Computed values

Q: What does r²SCAN give for Hf substituting for Zr in ZrNb2CN2 (C2/m) (1 in 5)?
A: The DOS within ~0.4 eV of EF is 0.351 states/eV per atom.